Relaxed structures from a DFT study of these cases:
- a 2-atom Re cluster on Co(0001)
- a single Re adatom on Co(0001)
- a 3-atom Re cluster on Co(0001)
- a 4-atom Re cluster on Co(0001)
- a 5-atom Re cluster on Co(0001)
- a 6-atom Re cluster on Co(0001)

They can include metastable forms and reference structures, such as a clean host or a free molecule. Learned potentials proposed many of the starting structures, and made any amorphous part.

A slab (Co64Re5, net moment 114.3 μB), relaxed in r2SCAN+rVV10 with the first 32 atoms held:
69
Lattice="9.8556 0 0 4.9278 8.5352 0 0 0 24.5" pbc="T T F"
Co 0 0 2
Co 2.464 0 2
Co 4.928 0 2
Co 7.392 0 2
Co 1.232 2.134 2
Co 3.695 2.134 2
Co 6.16 2.134 2
Co 8.623 2.134 2
Co 2.464 4.268 2
Co 4.928 4.268 2
Co 7.392 4.268 2
Co 9.855 4.268 2
Co 3.695 6.402 2
Co 6.16 6.402 2
Co 8.623 6.402 2
Co 11.087 6.402 2
Co 2.464 1.422 4.003
Co 4.928 1.422 4.003
Co 7.392 1.422 4.003
Co 9.855 1.422 4.003
Co 3.695 3.556 4.003
Co 6.16 3.556 4.003
Co 8.623 3.556 4.003
Co 11.087 3.556 4.003
Co 4.928 5.691 4.003
Co 7.392 5.691 4.003
Co 9.855 5.691 4.003
Co 12.32 5.691 4.003
Co 6.16 7.824 4.003
Co 8.623 7.824 4.003
Co 11.087 7.824 4.003
Co 13.552 7.824 4.003
Co 4.913 4.259 5.991
Co 7.41 4.267 6.028
Co 6.168 6.418 6.028
Co 8.647 6.415 6.048
Co 2.469 0.001 6.068
Co 7.397 0.003 6.124
Co 3.71 2.125 6.067
Co 6.168 2.1 6.064
Co 8.612 2.123 6.073
Co 11.082 2.131 6.077
Co 9.858 4.272 6.068
Co 12.319 4.285 6.067
Co 11.084 6.407 6.08
Co 13.526 6.426 6.064
Co 9.859 8.529 6.079
Co 14.768 8.531 6.073
Co 6.113 3.555 7.901
Co 4.904 5.65 7.901
Co 2.464 1.417 8.02
Co 9.847 1.417 8.003
Co 3.632 3.519 8.036
Co 8.652 3.547 8.033
Co 11.081 3.559 8.021
Co 7.419 5.706 7.957
Co 9.838 5.675 8.02
Co 8.602 7.817 8.02
Co 11.078 7.819 8.02
Co 6.166 7.853 8.033
Co 4.918 1.388 8.084
Co 7.391 1.44 8.102
Co 12.285 5.699 8.084
Co 13.567 7.815 8.102
Re 5.138 2.975 10.024
Re 7.279 4.183 9.999
Re 3.915 5.094 10.024
Re 6.032 6.343 9.999
Re 5.654 4.685 11.747

A slab (Co64Re6, net moment 107.8 μB), relaxed in RPBE with the first 32 atoms held:
70
Lattice="10.0624 0 0 5.0312 8.7143 0 0 0 25.014" pbc="T T F"
Co 0 0 2.042
Co 2.516 0 2.042
Co 5.031 0 2.042
Co 7.547 0 2.042
Co 1.258 2.179 2.042
Co 3.773 2.179 2.042
Co 6.289 2.179 2.042
Co 8.804 2.179 2.042
Co 2.516 4.357 2.042
Co 5.031 4.357 2.042
Co 7.547 4.357 2.042
Co 10.062 4.357 2.042
Co 3.773 6.536 2.042
Co 6.289 6.536 2.042
Co 8.804 6.536 2.042
Co 11.32 6.536 2.042
Co 2.516 1.452 4.087
Co 5.031 1.452 4.087
Co 7.547 1.452 4.087
Co 10.062 1.452 4.087
Co 3.773 3.631 4.087
Co 6.289 3.631 4.087
Co 8.804 3.631 4.087
Co 11.32 3.631 4.087
Co 5.031 5.81 4.087
Co 7.547 5.81 4.087
Co 10.062 5.81 4.087
Co 12.578 5.81 4.087
Co 6.289 7.988 4.087
Co 8.804 7.988 4.087
Co 11.32 7.988 4.087
Co 13.836 7.988 4.087
Co 3.802 2.196 6.139
Co 11.312 2.196 6.106
Co 6.285 6.517 6.134
Co 13.834 6.539 6.128
Co 7.55 8.708 6.109
Co 15.081 8.7 6.128
Co 5.035 0.01 6.16
Co 7.543 0.022 6.173
Co 6.294 2.182 6.211
Co 8.787 2.197 6.179
Co 7.565 4.336 6.182
Co 2.521 4.354 6.165
Co 5.056 4.351 6.158
Co 10.049 4.359 6.192
Co 8.815 6.54 6.177
Co 11.314 6.543 6.176
Co 2.534 1.515 8.036
Co 10.053 1.464 8.076
Co 4.969 5.784 8.145
Co 7.562 5.765 8.146
Co 12.564 5.816 8.141
Co 6.307 7.977 8.105
Co 11.314 7.992 8.144
Co 5.034 1.469 8.17
Co 7.552 1.456 8.203
Co 3.799 3.671 8.181
Co 6.295 3.652 8.189
Co 11.322 3.667 8.185
Co 10.063 5.82 8.239
Co 13.786 7.947 8.166
Co 8.817 8.034 8.198
Co 8.848 3.641 8.321
Re 6.17 6.423 10.145
Re 15.031 8.676 10.119
Re 2.385 0.266 10.178
Re 10.351 2.459 10.244
Re 2.617 2.706 10.208
Re 8.498 6.733 10.242

A slab (Co64Re6, net moment 106.6 μB), relaxed in RPBE with the first 32 atoms held:
70
Lattice="10.0624 0 0 5.0312 8.7143 0 0 0 25.014" pbc="T T F"
Co 0 0 2.042
Co 2.516 0 2.042
Co 5.031 0 2.042
Co 7.547 0 2.042
Co 1.258 2.179 2.042
Co 3.773 2.179 2.042
Co 6.289 2.179 2.042
Co 8.804 2.179 2.042
Co 2.516 4.357 2.042
Co 5.031 4.357 2.042
Co 7.547 4.357 2.042
Co 10.062 4.357 2.042
Co 3.773 6.536 2.042
Co 6.289 6.536 2.042
Co 8.804 6.536 2.042
Co 11.32 6.536 2.042
Co 2.516 1.452 4.087
Co 5.031 1.452 4.087
Co 7.547 1.452 4.087
Co 10.062 1.452 4.087
Co 3.773 3.631 4.087
Co 6.289 3.631 4.087
Co 8.804 3.631 4.087
Co 11.32 3.631 4.087
Co 5.031 5.81 4.087
Co 7.547 5.81 4.087
Co 10.062 5.81 4.087
Co 12.578 5.81 4.087
Co 6.289 7.988 4.087
Co 8.804 7.988 4.087
Co 11.32 7.988 4.087
Co 13.836 7.988 4.087
Co 2.498 0.004 6.145
Co 5.036 0.008 6.138
Co 7.541 4.342 6.139
Co 12.558 4.347 6.147
Co 5.024 4.361 6.124
Co 8.792 6.546 6.132
Co 11.333 6.529 6.127
Co 7.576 0.01 6.169
Co 3.771 2.166 6.16
Co 6.305 2.156 6.158
Co 8.809 2.164 6.165
Co 11.306 2.185 6.192
Co 10.064 4.354 6.169
Co 6.273 6.542 6.177
Co 13.839 6.556 6.162
Co 5.036 8.708 6.212
Co 2.502 1.472 8.137
Co 3.75 3.619 8.114
Co 6.207 3.591 8.123
Co 7.532 5.785 8.116
Co 12.64 5.779 8.145
Co 10.057 5.859 8.126
Co 11.364 8.011 8.094
Co 8.8 8.069 8.133
Co 5.045 1.479 8.195
Co 7.538 1.468 8.178
Co 10.066 1.454 8.166
Co 8.802 3.571 8.159
Co 4.995 5.766 8.177
Co 6.303 7.99 8.227
Co 13.847 7.967 8.214
Co 11.317 3.661 8.264
Re 7.343 4.243 10.132
Re 11.479 6.504 10.13
Re 9.866 4.553 10.198
Re 8.651 6.741 10.193
Re 10.294 8.558 10.21
Re 6.246 6.325 10.254

A slab (Co64Re6, net moment 106.6 μB), relaxed in RPBE with the first 32 atoms held:
70
Lattice="10.0624 0 0 5.0312 8.7143 0 0 0 25.014" pbc="T T F"
Co 0 0 2.042
Co 2.516 0 2.042
Co 5.031 0 2.042
Co 7.547 0 2.042
Co 1.258 2.179 2.042
Co 3.773 2.179 2.042
Co 6.289 2.179 2.042
Co 8.804 2.179 2.042
Co 2.516 4.357 2.042
Co 5.031 4.357 2.042
Co 7.547 4.357 2.042
Co 10.062 4.357 2.042
Co 3.773 6.536 2.042
Co 6.289 6.536 2.042
Co 8.804 6.536 2.042
Co 11.32 6.536 2.042
Co 2.516 1.452 4.087
Co 5.031 1.452 4.087
Co 7.547 1.452 4.087
Co 10.062 1.452 4.087
Co 3.773 3.631 4.087
Co 6.289 3.631 4.087
Co 8.804 3.631 4.087
Co 11.32 3.631 4.087
Co 5.031 5.81 4.087
Co 7.547 5.81 4.087
Co 10.062 5.81 4.087
Co 12.578 5.81 4.087
Co 6.289 7.988 4.087
Co 8.804 7.988 4.087
Co 11.32 7.988 4.087
Co 13.836 7.988 4.087
Co 4.999 0.019 6.128
Co 7.559 0.022 6.133
Co 10.052 4.338 6.133
Co 5.045 4.351 6.134
Co 11.342 6.525 6.071
Co 8.774 6.557 6.128
Co 0.015 0.004 6.16
Co 2.497 0.013 6.179
Co 1.263 2.166 6.159
Co 3.765 2.172 6.195
Co 6.295 2.166 6.202
Co 8.804 2.181 6.192
Co 2.538 4.346 6.167
Co 7.562 4.361 6.202
Co 3.795 6.525 6.166
Co 6.292 6.55 6.195
Co 10.049 5.851 8.002
Co 11.28 7.981 8.002
Co 11.298 3.607 8.117
Co 13.847 8.022 8.117
Co 5.034 1.444 8.197
Co 2.507 1.478 8.19
Co 10.043 1.465 8.151
Co 3.845 3.609 8.181
Co 6.324 3.612 8.155
Co 5.088 5.761 8.181
Co 7.557 5.814 8.198
Co 12.551 5.826 8.152
Co 6.264 7.985 8.191
Co 8.749 8.022 8.189
Co 7.548 1.445 8.31
Co 8.814 3.636 8.311
Re 10.097 7.245 10.114
Re 2.536 4.349 10.186
Re 10.241 4.84 10.165
Re 3.793 6.526 10.184
Re 12.251 8.322 10.165
Re 12.023 6.132 11.788

A slab (Co64Re6, net moment 106.9 μB), relaxed in RPBE with the first 32 atoms held:
70
Lattice="10.0624 0 0 5.0312 8.7143 0 0 0 25.014" pbc="T T F"
Co 0 0 2.042
Co 2.516 0 2.042
Co 5.031 0 2.042
Co 7.547 0 2.042
Co 1.258 2.179 2.042
Co 3.773 2.179 2.042
Co 6.289 2.179 2.042
Co 8.804 2.179 2.042
Co 2.516 4.357 2.042
Co 5.031 4.357 2.042
Co 7.547 4.357 2.042
Co 10.062 4.357 2.042
Co 3.773 6.536 2.042
Co 6.289 6.536 2.042
Co 8.804 6.536 2.042
Co 11.32 6.536 2.042
Co 2.516 1.452 4.087
Co 5.031 1.452 4.087
Co 7.547 1.452 4.087
Co 10.062 1.452 4.087
Co 3.773 3.631 4.087
Co 6.289 3.631 4.087
Co 8.804 3.631 4.087
Co 11.32 3.631 4.087
Co 5.031 5.81 4.087
Co 7.547 5.81 4.087
Co 10.062 5.81 4.087
Co 12.578 5.81 4.087
Co 6.289 7.988 4.087
Co 8.804 7.988 4.087
Co 11.32 7.988 4.087
Co 13.836 7.988 4.087
Co 7.536 0.008 6.103
Co 3.806 6.518 6.081
Co 11.309 6.542 6.102
Co 0.027 0.027 6.162
Co 2.51 0.011 6.178
Co 5.024 0.006 6.18
Co 3.762 2.18 6.179
Co 6.279 2.181 6.172
Co 8.819 2.177 6.162
Co 11.307 2.187 6.2
Co 2.507 4.322 6.162
Co 5.026 4.343 6.178
Co 10.072 4.346 6.161
Co 7.541 4.362 6.188
Co 6.3 6.548 6.178
Co 8.798 6.545 6.173
Co 12.594 5.81 8.007
Co 13.845 7.974 8.006
Co 7.567 1.463 8.125
Co 8.813 3.626 8.142
Co 10.064 5.786 8.122
Co 11.312 7.992 8.144
Co 2.476 1.476 8.161
Co 4.977 1.486 8.202
Co 3.769 3.634 8.196
Co 6.296 3.611 8.192
Co 5.112 5.764 8.188
Co 7.569 5.815 8.194
Co 6.286 7.991 8.195
Co 8.751 8.021 8.203
Co 10.035 1.45 8.3
Co 11.309 3.655 8.299
Re 3.783 6.529 10.084
Re 8.643 0.212 10.183
Re 6.285 0.711 10.221
Re 11.687 5.474 10.181
Re 10.071 7.261 10.22
Re 11.908 7.644 11.809

A slab (Co64Re6, net moment 106.6 μB), relaxed in RPBE with the first 32 atoms held:
70
Lattice="10.0624 0 0 5.0312 8.7143 0 0 0 25.014" pbc="T T F"
Co 0 0 2.042
Co 2.516 0 2.042
Co 5.031 0 2.042
Co 7.547 0 2.042
Co 1.258 2.179 2.042
Co 3.773 2.179 2.042
Co 6.289 2.179 2.042
Co 8.804 2.179 2.042
Co 2.516 4.357 2.042
Co 5.031 4.357 2.042
Co 7.547 4.357 2.042
Co 10.062 4.357 2.042
Co 3.773 6.536 2.042
Co 6.289 6.536 2.042
Co 8.804 6.536 2.042
Co 11.32 6.536 2.042
Co 2.516 1.452 4.087
Co 5.031 1.452 4.087
Co 7.547 1.452 4.087
Co 10.062 1.452 4.087
Co 3.773 3.631 4.087
Co 6.289 3.631 4.087
Co 8.804 3.631 4.087
Co 11.32 3.631 4.087
Co 5.031 5.81 4.087
Co 7.547 5.81 4.087
Co 10.062 5.81 4.087
Co 12.578 5.81 4.087
Co 6.289 7.988 4.087
Co 8.804 7.988 4.087
Co 11.32 7.988 4.087
Co 13.836 7.988 4.087
Co 5.018 0.008 6.119
Co 7.579 0.003 6.099
Co 10.072 0.026 6.145
Co 3.752 2.191 6.137
Co 6.301 2.189 6.147
Co 6.285 6.518 6.118
Co 2.526 0.004 6.19
Co 1.258 2.172 6.201
Co 8.834 2.192 6.168
Co 5.03 4.342 6.167
Co 7.565 4.344 6.166
Co 10.066 4.347 6.164
Co 12.566 4.365 6.192
Co 8.795 6.538 6.167
Co 11.316 6.509 6.158
Co 13.812 6.522 6.153
Co 11.34 8.01 8.027
Co 7.607 1.457 8.101
Co 3.751 3.664 8.139
Co 4.999 5.79 8.122
Co 7.474 5.791 8.15
Co 6.24 7.929 8.101
Co 13.902 7.959 8.135
Co 10.065 1.434 8.22
Co 2.491 1.473 8.244
Co 8.795 3.639 8.176
Co 11.315 3.635 8.159
Co 6.316 3.685 8.209
Co 10.008 5.755 8.176
Co 8.809 7.973 8.228
Re 5.007 1.484 8.307
Co 12.559 5.843 8.266
Re 10.869 6.954 10.123
Re 12.651 8.606 10.095
Re 7.383 8.652 10.111
Re 6.487 2.035 10.25
Co 8.395 6.501 10.167
Re 4.691 0.323 10.579

A slab (Co64Re6, net moment 111.9 μB), relaxed in r2SCAN+rVV10 with the first 32 atoms held:
70
Lattice="9.8556 0 0 4.9278 8.5352 0 0 0 24.5" pbc="T T F"
Co 0 0 2
Co 2.464 0 2
Co 4.928 0 2
Co 7.392 0 2
Co 1.232 2.134 2
Co 3.695 2.134 2
Co 6.16 2.134 2
Co 8.623 2.134 2
Co 2.464 4.268 2
Co 4.928 4.268 2
Co 7.392 4.268 2
Co 9.855 4.268 2
Co 3.695 6.402 2
Co 6.16 6.402 2
Co 8.623 6.402 2
Co 11.087 6.402 2
Co 2.464 1.422 4.003
Co 4.928 1.422 4.003
Co 7.392 1.422 4.003
Co 9.855 1.422 4.003
Co 3.695 3.556 4.003
Co 6.16 3.556 4.003
Co 8.623 3.556 4.003
Co 11.087 3.556 4.003
Co 4.928 5.691 4.003
Co 7.392 5.691 4.003
Co 9.855 5.691 4.003
Co 12.32 5.691 4.003
Co 6.16 7.824 4.003
Co 8.623 7.824 4.003
Co 11.087 7.824 4.003
Co 13.552 7.824 4.003
Co 2.442 0.006 6.045
Co 4.934 0.01 6.042
Co 4.914 4.273 6.021
Co 7.389 4.255 6.036
Co 8.613 6.411 6.021
Co 11.099 6.393 6.029
Co 7.423 0.005 6.066
Co 3.694 2.122 6.062
Co 6.173 2.108 6.062
Co 8.624 2.119 6.061
Co 11.077 2.142 6.083
Co 9.857 4.258 6.086
Co 12.304 4.254 6.051
Co 6.146 6.41 6.088
Co 13.557 6.421 6.065
Co 4.938 8.529 6.118
Co 11.13 7.848 7.946
Co 2.45 1.443 7.995
Co 7.382 1.429 8.043
Co 9.863 1.423 8.021
Co 3.675 3.548 7.981
Co 6.098 3.532 7.968
Co 8.619 3.491 8.031
Co 4.901 5.644 8.043
Co 7.392 5.667 7.952
Co 9.846 5.74 7.96
Co 12.37 5.669 7.994
Co 8.628 7.895 7.972
Co 4.939 1.459 8.079
Co 6.185 7.821 8.127
Co 13.57 7.802 8.091
Co 11.08 3.596 8.157
Re 7.146 4.123 10.026
Re 11.266 6.374 10.01
Re 9.62 4.486 10.078
Re 6.052 6.186 10.128
Re 8.426 6.642 10.059
Re 10.101 8.398 10.07

A slab (Co64Re6, net moment 112.9 μB), relaxed in r2SCAN+rVV10 with the first 32 atoms held:
70
Lattice="9.8556 0 0 4.9278 8.5352 0 0 0 24.5" pbc="T T F"
Co 0 0 2
Co 2.464 0 2
Co 4.928 0 2
Co 7.392 0 2
Co 1.232 2.134 2
Co 3.695 2.134 2
Co 6.16 2.134 2
Co 8.623 2.134 2
Co 2.464 4.268 2
Co 4.928 4.268 2
Co 7.392 4.268 2
Co 9.855 4.268 2
Co 3.695 6.402 2
Co 6.16 6.402 2
Co 8.623 6.402 2
Co 11.087 6.402 2
Co 2.464 1.422 4.003
Co 4.928 1.422 4.003
Co 7.392 1.422 4.003
Co 9.855 1.422 4.003
Co 3.695 3.556 4.003
Co 6.16 3.556 4.003
Co 8.623 3.556 4.003
Co 11.087 3.556 4.003
Co 4.928 5.691 4.003
Co 7.392 5.691 4.003
Co 9.855 5.691 4.003
Co 12.32 5.691 4.003
Co 6.16 7.824 4.003
Co 8.623 7.824 4.003
Co 11.087 7.824 4.003
Co 13.552 7.824 4.003
Co 4.885 0.019 6.031
Co 7.407 0.023 6.04
Co 9.844 4.243 6.04
Co 4.954 4.253 6.014
Co 8.586 6.43 6.031
Co 11.091 6.4 5.974
Co 0.013 0.003 6.052
Co 2.438 0.015 6.099
Co 1.236 2.122 6.052
Co 3.682 2.132 6.097
Co 6.163 2.12 6.101
Co 8.614 2.14 6.095
Co 2.481 4.269 6.072
Co 7.406 4.273 6.102
Co 3.703 6.387 6.072
Co 6.155 6.415 6.097
Co 9.817 5.716 7.858
Co 11.046 7.845 7.858
Co 9.838 1.433 8.001
Co 6.196 3.536 8.013
Co 11.074 3.528 7.978
Co 3.766 3.564 8.023
Co 4.957 5.626 8.023
Co 12.272 5.718 8.016
Co 13.57 7.851 7.978
Co 2.456 1.444 8.068
Co 4.929 1.424 8.071
Co 7.391 5.689 8.071
Co 6.138 7.821 8.068
Co 8.577 7.852 8.061
Co 7.403 1.408 8.186
Co 8.642 3.555 8.185
Re 10.086 4.689 10.029
Re 9.95 7.059 9.979
Re 12.071 8.126 10.029
Re 2.552 4.19 10.074
Re 3.808 6.364 10.074
Re 11.865 5.953 11.659
